Crystal & Symmetry & System & Method & Remark & Result \\
\hline
RuTi & Pm-3m, No. 221 & vacancy-assisted W migration, Ti-substitutional, in a pair with V_Ti, rich limits at Δμ$_{i}$ = 0 or zero vacancy formation energy, whichever is reached first, without other compounds & r2SCAN meta-GGA & this method missed its lab check; diffusion in real samples may be far faster & diffusion activation energy at the equilibrium vacancy concentration under Ru-rich conditions 5.64 eV; diffusion activation energy at the equilibrium vacancy concentration under Ti-rich conditions 7.34 eV \\
a-In–Ga–Zn–O with cation ratio In:Ga:Zn = 4:2:3 & - & Ga atom (bonded to 4 O; 3.03 Å from the defect) at an O vacancy holding one H (charge +1; as H on metal; the missing O was bonded to 1 In, 1 Ga and 2 Zn; nearest metals Zn at 1.9 Å, Zn at 2.0 Å, Ga at 2.9 Å, Ga at 3.0 Å and In at 3.7 Å) & HSE06 on r²SCAN geometries & such values missed their lab check; a learned potential made the glass; includes a lasting rearrangement of the glass & NQCC C_Q for Ga-71 17.2 MHz \\
SiH(SiH$_{3}$)$_{2}$-SiH$_{3}$ + OH⁻ + N(CH$_{3}$)$_{4}$⁺ (aqueous Si–Si cleavage, Si cluster model) & - & with 3 extra water molecules treated explicitly, 1 mol L⁻¹ preassembled etchant, via an associative pathway & PBE0-D3(BJ)/SMD//B3LYP-D4 & this method missed its lab check & relative Gibbs energy of the pre-reactive complex (25 °C, separated reactants as zero) 27.4 kJ/mol; ΔG of TS1 for Si-O bond formation at 25 °C with respect to the separate reactants 50.2 kJ/mol; relative free energy ΔG of the adduct IM1 at 25 °C (separated reactants taken as zero) 33.0 kJ/mol; ΔG$_{TS2}$ (Si-Si breaking, T = 25 °C, relative to the free reactants) 60.2 kJ/mol; Gibbs energy of the 2nd intermediate with respect to the infinitely separated reactants at 25 °C (bond ruptured, new group attached to the centre) 46.3 kJ/mol; Gibbs free energy of the product complex relative to the separated reactants at 25 °C -38.6 kJ/mol \\
Si & - & substitutional C next to substitutional Zn, charge -1, Cs but nearly C3v symmetry, local vibrational mode: the highest of 3 & RPBE at r²SCAN's lattice & - & harmonic mode frequency ω (64-site supercell, Brillouin zone sampled at one point) 640 1/cm \\
gaseous Si(NsBu2)⁻ & - & triplet, anion of: (di-sec-butylamido)silicon & r²SCAN-D4//ωB97X-D3(BJ) & the singlet is spin-contaminated, so the true gap may differ much; a ground state's spin is unsure & singlet–triplet electronic energy gap (E$_{S}$ − E$_{T}$) 0.09 eV \\
4H-SiC & P6$_{3}$mc, No. 186 & carbon–silicon divacancy, 4H polytype, charge -2, on the Si site with 4 C at 1.88 to 1.89 Å and the C site with 4 Si at 1.88 to 1.90 Å, atom: Si with 3 C at 1.88 Å, 1.9 Å from the defect & r²SCAN ΔSCF & such values missed their lab check; the frozen core may make Si's shifts 10 to 20% too large & initial-state component of the silicon 2p XPS chemical shift, referenced to the same crystallographic site in the defect-free host 0.04 eV \\
tetragonal WSi$_{2}$(112) slab with one atom of its terminating Si plane replaced by Mg & - & - & BEEF-vdW on rescaled rev-vdW-DF2 geometries & the same calculation in rev-vdW-DF2 missed its lab check on pure metals & Mg-for-Si substitution energy vs. solid magnesium and silicon -0.38 eV; E$_{seg}$ (vs. equivalent site 4.4 Å deep, negative when this site is preferred) -1.91 eV \\
P21/c-phase HfO$_{2}$ with 6.25% of cation sites La, 3.12% of cation sites Si and 1.56% of O sites vacant to compensate charge & - & relaxed lattice parameters and positions (zero stress), one Hf$_{29}$La$_{2}$SiO$_{63}$ SQS, no configurational averaging & HSE06 hybrid DFT & - & tr(ε^S)/3 (static, relative) 17.8; lowest principal low-frequency permittivity at constant strain, electronic plus ionic 15.0; intermediate principal static dielectric constant at constant strain 18.2; largest principal static ε$_{r}$ at constant strain 20.2 \\
a-In–Ga–Zn–O with cation ratio In:Ga:Zn = 5:1:3 & - & O atom (bonded to 2 In and 1 Ga; 3.79 Å from the defect) at an O vacancy holding one H (charge +1; as H on metal; the missing O was bonded to 3 In and 1 Zn; nearest metals Zn at 1.6 Å, In at 2.1 Å, In at 2.6 Å, Zn at 3.0 Å and In at 3.0 Å) & LAK on r²SCAN geometries & such values missed their lab check; a learned potential made the glass & C_Q(¹⁷O) 3.39 MHz \\
amorphous HfO2 with 6.7 OH per nm² & - & dichlorobis(cyclopentadienyl)hafnium adsorbed on a full inhibitor layer of bis(dimethylamino)dimethylsilane (bound by SiMe2(NMe2)2 + H* → SiC4H12N* + C2H7N; 1.7 per nm²), less one molecule per cell,, 1.19 nm² cell & rev-vdW-DF2//r²SCAN+rVV10 & not checked against measurements; one patch of a glass that a learned potential made & ΔE$_{ads}$ for the molecularly adsorbed state (negative = stable) -1.18 eV \\
gas-phase dissociative ionization e⁻ + BMe(OH)2 → BMe(OH) + OH⁺ + 2 e⁻ & - & - & PBE0-D3(BJ)//ωB97X-D3(BJ) & not checked against measurements & thermochemical threshold at 0 K 19.09 eV \\
a-InGaO (In:Ga = 1:1) & - & In atom (neighbours O at 2.09, 2.10, 2.13 and 2.29 Å; nearest metal Ga at 3.10 Å; 1.94 Å from the defect) with the most spin in its sphere at an O vacancy (charge +1; the missing O was bonded to 1 In and 2 Ga; nearest metals Ga at 1.7 Å, In at 1.9 Å, Ga at 2.5 Å, Ga at 3.3 Å and In at 3.4 Å) & LAK on r²SCAN geometries & not checked against measurements; a learned potential made the glass; the isotropic part lacks core polarization; this form is never the stable one in HSE06 & Fermi contact term for ¹¹⁵In 2010 MHz; smallest-magnitude principal value of the ¹¹⁵In hyperfine tensor 1918 MHz; ¹¹⁵In hyperfine coupling tensor principal component (intermediate in magnitude) 1919 MHz; ¹¹⁵In hyperfine interaction along the principal axis of strongest coupling 2192 MHz \\
Mo(110) (clean surface) & - & reaction [C4H9O3P]H* + MoO2Cl2 → [C4H9O3P]MoO2Cl* + HCl at a full inhibitor layer of butylphosphonic acid (bound by BuPO3H2 → PC4H10O3* + ½ H2; 5.9 per nm²), less one molecule per cell,, 1.54 nm² supercell & optB88-vdW//r²SCAN+rVV10 & not checked against measurements; from a constrained structure, not a true saddle; the adsorbed precursor is ionized, so this holds only at about one per cell; the reference layer relaxed to a lower form & activation barrier relative to the adsorbed state 2.34 eV \\
HfZrO$_{4}$ & Pc, No. 7 & H interstitial, polar orthorhombic phase, Hf and Zr in alternate (001) planes, charge 0, spin 1/2, about C1 symmetry, nucleus: Zr with 7 O at 2.03 to 2.29 Å, 3.55 Å from the atom with the most spin & PBEsol on HSE06 geometries & this charge is never the stable one & spin-up minus spin-down electron count in the atom's Voronoi cell 0.009 electrons \\
the aqueous cleavage of the In-O bond of In(OH)2(H2O)-OGa(OH)2(H2O) (a cluster model of an oxide of In, Ga, Zn or Sn, such as IGZO or ITO) by H2O2 (keeping its O-O bond) & - & 3 further explicit waters, etchant at 1 mol/L, a path on which the metal first binds the new group & r²SCAN-D4/SMD//B3LYP-D4 & this method missed its lab check; includes the metal's uptake of water; the metal may hold too few waters; forms with a further bridge, which can be much lower, were left out & relative Gibbs energy of the pre-reactive complex (25 °C, separated reactants as zero) -48.5 kJ/mol; ΔG of TS1 for In-O bond formation at 25 °C with respect to the separate reactants -36.0 kJ/mol; Gibbs energy change at 25 °C from the separated reactants to the first intermediate (bond uncleaved, metal bearing a new group other than water) -52.2 kJ/mol; relative Gibbs energy of TS2 (2 H transfers, 25 °C, separated reactants = 0) -50.6 kJ/mol; ΔG of the second intermediate vs. separated reactants (bond intact, new ligand other than H2O on the metal, 25 °C) -58.3 kJ/mol; G$_{rel}$ of the 3rd TS (In-O bond-breaking step, T = 25 °C, zero at isolated reactants) -15.8 kJ/mol \\
Ru(0001) (clean surface) & - & reaction HfI4 → HfI3* + I* at a full inhibitor layer of butylphosphonic acid (bound by BuPO3H2 → PC4H10O3* + ½ H2; 5.7 per nm²), in-plane cell area 1.57 nm², pressure of the gas 10 Pa & transition-state theory on optB88-vdW//r²SCAN+rVV10 & not checked against measurements; from a constrained structure, not a true saddle; the final products' energy is unknown; the inhibitors move aside, over an unknown barrier; the reference layer relaxed to a lower form; with estimated vibrations & log10 of the net rate per site in s⁻¹ at 150 °C, for this reaction in the absence of competing ones -75.9; log10 of the net rate per site in s⁻¹ at 250 °C, for this reaction in the absence of competing ones -61.7; log10 of the net rate per site in s⁻¹ at 350 °C, for this reaction in the absence of competing ones -52.1 \\
amorphous Al2O3 with 7.2 F per nm² & - & O atom (bonded to C, and to Al of the surface) of intact adsorbed CoCp(CO)2, coverage 0.90 per nm² & PBEsol ΔSCF on r²SCAN+rVV10 geometries & its lab check passed, but had no case like this; one small patch, and a learned potential made the glass; the surface is metastable, as it has a lower form; a bond of the surface opens & O 1s XPS peak position on a binding-energy scale zeroed at the adsorbate-free surface's vacuum level and calibrated with one measured line 540.11 eV; O 1s binding energy shift relative to the substrate peak 2.37 eV \\
beta-Si$_{3}$N$_{4}$ & - & Fe interstitial, spin-polarized, total moment 3 μB at charge state -1 and 2 μB at charge state -2, not the lowest-energy structure but a metastable one at charge state -2 & HISS & such values missed their lab check & reorganization energy in charge state -1, from the optimized geometry of charge state -2 0.75 eV; Huang–Rhys factor for lattice relaxation after the charge-state change -2 → -1, evaluated in charge state -1 17; effective vibrational energy ħΩ of the charge -1 state along the -1/-2 configuration coordinate 35 meV; reorganization energy in charge state -2, from the optimized geometry of charge state -1 0.64 eV; Huang–Rhys factor for lattice relaxation after the charge-state change -1 → -2, evaluated in charge state -2 14; effective vibrational energy ħΩ of the charge -2 state along the -1/-2 configuration coordinate 34 meV \\
Sc-doped polar orthorhombic (Pca2_1) Hf$_{0.5}$Zr$_{0.5}$O$_{2}$ with Sc on 6.25% of cation sites, compensating vacancies on 1.56% and uncompensated vacancies on 1.56% of the O sites & - & 0 GPa, one Hf$_{15}$Zr$_{15}$Sc$_{2}$O$_{62}$ quasirandom supercell, spatially uniform +P to −P switching, tetragonal pathway & DFT (PBEsol) & not checked against measurements & polarisation switching barrier 39.8 meV per formula unit; ΔE between final and initial polarization states, E$_{final}$ − E$_{initial}$, with dopants kept on their original sites 4.6 meV per formula unit; P$_{s}$ along c (ΔP/2) 50.2 μC/cm² \\
the reaction CH3CH2CH2* → CH3CH2CH* + H* on Si/Ti-terminated C54-TiSi2(131) (axes a < b < c) & - & - & rev-vdW-DF2 & not checked against measurements & reaction energy at infinite separation of the adsorbed species -0.08 eV \\
gas-phase dissociative ionization e⁻ + HfCl4(NCMe) → HfCl4 + MeCN⁺ + 2 e⁻ & - & NCMe: acetonitrile & ωB97M-V//ωB97X-D3(BJ) & not checked against measurements & thermochemical threshold at 0 K 12.60 eV \\
Ag & Fm-3m, No. 225 & F interstitial, minimum-energy position, CN = 6 (F–Ag), via dissociation of HF into dissolved F and free H$_{2}$ & r2SCAN meta-GGA & not checked against measurements & E$_{sol}$ (no ZPE) 1.57 eV; solution energy E$_{sol}$ including zero-point energy 1.50 eV \\
amorphous In-Ga-Zn oxide (In:Ga:Zn = 1:1:2) & - & Ga atom (bonded to 4 O; 2.59 Å from the defect) at interstitial H (charge -1; as H on metal; nearest metals Ga at 1.6 Å, Zn at 2.1 Å, Ga at 2.6 Å, Zn at 2.7 Å and Ga at 3.1 Å) & HSE06 on r²SCAN geometries & such values missed their lab check; a learned potential made the glass; usually not the lowest form at this charge & NQCC C_Q for Ga-71 26.2 MHz \\
the gas-phase reaction HfCl4(py) → HfCl4 + pyridine & - & py: pyridine & ωB97M(2)//PBE0-D3(BJ) & not checked against measurements & bond dissociation enthalpy at 298 K 100.8 kJ/mol \\